Calculated properties

| Compound | Symmetry | System | Method | Remark | Result |
|---|---|---|---|---|---|
| SrAl2TiO6 | C2/c | - | TM | doubtful | directional harmonic mean hole mass ⟨1/m$_{h}$*⟩⁻¹ 3.717 m_0 |
| RuCo$_{2}$CuAl$_{4}$ | I4/mmm | (100) surface, slab thickness = 3.9 Å | DFT-r2SCAN | - | WF 4.7 eV |
| Na$_{5}$MoNO$_{4}$ | Cmcm | C$_{N}$, 1 out of 4 | RS-DDH | - | total spin moment m$_{s}$ of the cell 1 μ_B |
| CsReCl$_{6}$ | R$\bar{3}$ | (11$\bar{2}$0) surface, slab thickness = 4.7 Å | DFT-HSE06 | - | calculated bandgap energy 1.3 eV |
| TaO | Pm-3m | (110) surface, 15.8 Å film | AM05 | - | WF 2.9 eV |
| CoCrP2 | P21/m | (010) surface, 9.2 Å film | DFT-PBEsol | - | calculated bandgap energy 0.0 eV |
| NiO2 | R-3m | sheet, 4 layers | HSE06+D3 | - | calculated bandgap energy 2.8 eV |
| RbGeBr$_{2}$I | P2$_{1}$/m | neutral V$_{I}$, 30-site supercell, all Δμ = 0 relative to the elemental phases | DFT-PBEsol | doubtful: it relaxed to a cell whose proportions differ from the given one's by over 8% | energy of formation 2.2 eV |
| Ge$_{5}$Te$_{6}$ | C2/m | In$_{Ge}$ (site 2 of 3), 1 out of 15 | DFT-r2SCAN | doubtful: it includes the strain energy of another functional's geometry | substitutional energy -0.9 eV |
| ScInSe2 | R-3m | neutral Sc vacancy, 28-atom cell | DFT-PBEsol | - | calculated HOMO-LUMO energy gap ΔE$_{HL}$ 0.000 eV |
| HfGaAl | P4/nmm | - | r2SCAN+D3(BJ)-ATM | - | electronic DOS in a window of about ±0.2 eV centered on the Fermi energy 0.358 states/eV per atom |
| Y2Co5Ni5 | Pmmm | Pt substituting for Ni (next to 4 Co and 4 Ni), 1 in 10 | DFT-HSE06 | doubtful: the cells may be in different spin or electronic states, so their differences needn't come from the stated change | electronic DOS in a window of about ±0.4 eV centered on the Fermi energy 0.322 states/eV per atom; spin polarisation of the electronic states near the Fermi level -21.62 %; total spin moment m$_{s}$ of the cell 21.95 μ_B; maximum local spin moment 2.172 μ_B |
| NaSe2 | I-42d | S substituting for Se (4-fold site), 1 in 32 | vdW-DF3-opt2 | doubtful: it includes the strain energy of another functional's geometry | substitutional energy -0.2 eV |
| Cd3Zn4Te7 | P1 | As substituting for Te (site 3 of 7), 1 in 14 | DFT-r2SCAN | - | length of lattice vector a 4.375 angstrom; b-axis lattice constant 7.675 angstrom; c 13.43 angstrom; mean dopant-site bond length (CN = 4) 2.549 angstrom; relative change in mean atomic volume -1.816 % |
| LaRh$_{4}$Sn$_{6}$ | I$\bar{4}$2m | - | DFT-PBEsol | - | elastic stiffness c33 228.5 GPa; elastic stiffness c44 52.96 GPa; Poisson's ratio ν$_{H}$ in the Hill approximation 0.303; longitudinal sound velocity v$_{l}$ (polycrystalline) 4.629 km/s; v$_{t}$ (polycrystal) 2.463 km/s; Debye temperature Θ$_{D}$ from the average sound velocity 296.3 K |
| Cd$_{3}$HgSe$_{4}$ | Pmc2$_{1}$ | neutral Hg$_{Cd}$ (site 1 of 2), 32 atoms/cell | DD-r2SCANH | - | calculated max. energy gap near E$_{F}$ 1.202 eV; calculated HOMO-LUMO energy gap ΔE$_{HL}$ 1.202 eV |
| MgRhCuSn | F-43m | In substituting for Sn, 12.5% In | BEEF-vdW | - | electronic DOS in a window of about ±0.4 eV centered on the Fermi energy 0.415 states/eV per atom |
| ZrNiSi | Imm2 | neutral Zr interstitial, 24-atom cell | DFT-HSE06 | - | electronic DOS in a window of about ±0.4 eV centered on the Fermi energy 0.379 states/eV per atom |
| Hf$_{3}$Cr$_{2}$N$_{5}$ | I4/mmm | (110) surface, slab thickness = 8.8 Å | DFT-r2SCAN | doubtful | spin polarisation of the electronic states near the Fermi level 10.08 % |
| BaBF$_{5}$ | Pmn2$_{1}$ | (100) surface, slab thickness = 12.4 Å | DFT-HSE06 | - | mean NN distance 1.735 angstrom; slab thickness d between the centres of the outermost atoms 12.57 angstrom; minimum atomic pair distance r$_{min}$ 1.361 angstrom |
| MgAgBi | F$\bar{4}$3m | (110) surface, slab thickness = 16.4 Å | HSEsol | - | WF 4.2 eV |
| Cu$_{2}$P | P4/nmm | (100) surface, slab thickness = 10.9 Å | DFT-PBEsol | - | electronic DOS in a window of about ±0.2 eV centered on the Fermi energy 0.364 states/eV per atom |
| V$_{2}$MoFe | Fm$\bar{3}$m | (110) surface, slab thickness = 4.1 Å | HISS+SOC | doubtful: it includes the strain energy of another functional's geometry | surface energy γ 3.3 J m⁻² |
| Mo$_{2}$Rh$_{5}$Co | Amm2 | - | DFT-PBEsol | - | length of lattice vector a 4.274 angstrom; b-axis lattice constant 5.382 angstrom; c 9.328 angstrom |
| Al$_{2}$Si$_{2}$S$_{5}$O | Cm | - | DFT (LDA) | - | volume 17 Å³ per atom |
| Sr$_{2}$HfTe$_{4}$ | Pbam | (010) surface, slab thickness = 19.7 Å | TASK | - | ionization potential 4.5 eV |
| YIr$_{2}$P$_{2}$ | - | (100) film, thickness ≈ 8 Å, indices referred to the ordered cell | DFT-r2SCAN | - | electronic DOS in a window of about ±0.2 eV centered on the Fermi energy 0.388 states/eV per atom |
| Li$_{3}$NdBi$_{2}$ | P$\bar{3}$m1 | (10$\bar{1}$0) surface, slab thickness = 8.1 Å | DFT-PBEsol | - | mean NN distance 2.848 angstrom; slab thickness d between the centres of the outermost atoms 7.168 angstrom; minimum atomic pair distance r$_{min}$ 2.718 angstrom |
| Pd$_{5}$Au$_{2}$Te | I4/mmm | - | PET-OMAD-S (machine-learned potential) | - | lowest zone-center optical phonon frequency (negative if imaginary) 73.37 cm^-1 |
| NaTi$_{5}$Se$_{8}$ | C2/m | neutral V$_{Se}$ (site 3 of 4), 28 atoms/cell | GFN1-xTB (tight binding) | doubtful: it relaxed to a cell whose proportions differ from the given one's by over 8% | electronic DOS in a window of about ±0.4 eV centered on the Fermi energy 2.155 states/eV per atom |
| Zr$_{2}$S$_{3}$ | P$\bar{3}$1c | neutral V$_{S}$, 40 atoms/cell | DFT-r2SCAN | - | average outward breathing displacement of the defect's nearest neighbours -0.022 angstrom; largest host-atom relaxation distance 0.191 angstrom |
| In$_{7}$GaP$_{4}$As$_{4}$ | Pmm2 | neutral P$_{As}$ (next to 4 In), 32-site supercell, all Δμ = 0 relative to the elemental phases | MACE-MPA-0+D3(BJ) (machine-learned potential) | - | energy of formation 0.0 eV |